Computed values

AM05 run on Ge4SiC (space group I-4m2), neutral interstitial Si (Si_i), supercell size: 30 atoms, reference: pure elements (remark: doubtful: it includes the strain energy of another functional's geometry) finished: formation energy = -0.12 eV
HSE12 run on CsCNSe (space group Pnma), (010) slab, film 6.3 angstroms in thickness finished: calculated smallest direct gap = 5.007 eV
HISS run on Mo2GaC MAX phase (space group P63/mmc), (10-10) surface, 7.9 Å film finished: density of states within about 0.2 eV of the Fermi level = 0.486 states/eV per atom
SCAN+rVV10 run on Sc6Te3S2 (space group C2) finished: calculated band gap = 0.00 eV
HISS run on FeRuP2 (space group Pmc2_1), neutral N interstitial (N_i), 32 atoms/cell finished: net spin moment of the cell = 4.923 μB, largest spin moment on one atom = 1.771 μB
r2SCAN0 run on Ga2RaSiSe6 (space group P1), neutral H interstitial (H_i), 30 atoms/cell finished: calculated gap between filled and empty levels = 2.635 eV, net spin moment of the cell = 1 μB, largest spin moment on one atom = 0.227 μB
WC run on TiWNiCu (space group P4mm), Zr substituting for Ti, 25% Zr (remark: doubtful) finished: net spin moment of the cell = 0.735 μB, largest spin moment on one atom = 0.245 μB
PBEsol run on CoIr2Mo (space group Cmcm), Ni at the Co position (Ni_Co), 1/8 substitution finished: substitution energy = 0.18 eV
PET-OMat-S (machine-learned potential) run on Mg7In (space group C2/m), neutral Mg vacancy (next to 2 In and 10 Mg), 32-atom cell, In-rich finished: formation energy = 0.64 eV
PBE0-1/3 run on ZnHg2S2Se (space group Cm) finished: calculated widest gap near the Fermi level = 1.928 eV, calculated gap between filled and empty levels = 1.928 eV
PBEsol run on Au2RbAsS4 (space group I222), (100) slab, film 9.3 angstroms in thickness finished: surface energy = 0.28 J/m²
AM05 run on Au4NiY5 (space group P4/mmm), (101) slab, film 6.9 angstroms in thickness (remark: doubtful: it includes the strain energy of another functional's geometry) finished: surface energy = 1.43 J/m²
optB88-vdW run on AuKC2 (space group P4/mmm), (110) slab, film 12.0 angstroms in thickness (remark: doubtful: it includes the strain energy of another functional's geometry) finished: surface energy = 0.27 J/m²
PBEsol run on AlCo2Ti (space group Imm2) (remark: without LO-TO splitting) finished: highest zone-center phonon = 395 cm⁻¹
r2SCAN+rVV10+SOC run on Zn4SrGe3 (space group P4/mmm), Hf at the Sr position (Hf_Sr), doped with 12.5% hafnium finished: density of states within about 0.4 eV of the Fermi level = 0.201 states/eV per atom
r2SCAN+D3(BJ)-ATM run on Sb2AsS2 (space group C2/m), Bi substituting for As, 1 in 6 finished: substitution energy = 0.26 eV
PBEsol run on InAl2N3 (space group R3), neutral Al-on-In antisite (site 2 of 2), 24-atom cell, from the pure elements finished: formation energy = -3.24 eV
r²SCAN run on chalcopyrite CuBS2, Re at the Cu position (Re_Cu), doped with 10% rhenium (remark: doubtful: differences from other cells or methods may come from unequal k-meshes, smearings or other settings) finished: largest spin moment on one atom = 0.882 μB
HSE06 run on AgPt3 (space group R-3m), (11-20) slab, film 6.9 angstroms in thickness finished: density of states within about 0.2 eV of the Fermi level = 0.510 states/eV per atom
HSE06 run on Cu3PSSe3 (space group Cm), Cl substituting for Se (site 1 of 2), 1 in 12 (remark: doubtful: it includes the strain energy of another functional's geometry) finished: substitution energy = 0.30 eV
r2SCAN+D3(BJ) run on CuPtSb (space group Cmce), (010) surface, 12.0 Å film finished: density of states within about 0.2 eV of the Fermi level = 0.496 states/eV per atom
rigid-ion Morse (force field) run on MgZnO2 (space group Pmma) finished: volume = 9.3 Å³ per atom
r2SCAN+D3(BJ) run on AlAg4Sc5 (space group P4/mmm), neutral vacancy on the Ag sublattice (V_Ag) (14-fold site), 40 atoms/cell finished: density of states within about 0.4 eV of the Fermi level = 0.810 states/eV per atom
SCAN+rVV10 run on PtSeS (space group P3m1) finished: volume = 20.0 Å³ per atom
PBEsol run on MoTiN (space group I4_1md), (110) slab, film 7.4 angstroms in thickness finished: work function = 3.57 eV
r²SCAN run on AlScN2 (space group Pm), neutral vacancy on the N sublattice (V_N) (site 5 of 8), 32 atoms/cell finished: calculated widest gap near the Fermi level = 2.195 eV, calculated gap between filled and empty levels = 0.000 eV
PET-OMAD-S+D3(BJ) (machine-learned potential) run on CdAg2SiS4 (space group Pmn2_1) finished: formation energy = -0.51 eV per atom
vdW-DF3-opt1 run on ZnSr4 (space group I4/m), (101) slab, film 14.9 angstroms in thickness (remark: doubtful: it includes the strain energy of another functional's geometry) finished: surface energy = 0.57 J/m²
r²SCAN run on InNi2Mg (space group P6_3/mmc), (10-10) slab, film 7.4 angstroms in thickness finished: work function = 4.47 eV
HSE06 run on Sn3Ge4Si5 (space group Pm), As at the Ge position (As_Ge) (next to 2 Ge and 2 Si), 1/8 substitution finished: substitution energy = 0.49 eV
HSE06 run on MgCs2Cl4 (space group I4/mmm) finished: lattice constant a = 5.125 Å, lattice constant c = 17.00 Å, density = 3.212 g/cm³, mean distance to the nearest neighbour = 2.812 Å, shortest distance between two atoms = 2.490 Å
PBEsol run on GaInSc2O6 (space group R-3) finished: electron effective mass = 0.45 electron masses